compound	theory	energy referenced to the starting point [eV]
Si: the Si(001) surface with 2 Br and 1 H added, and 2 Si removed, structure 27df1b	PBEsol	0.41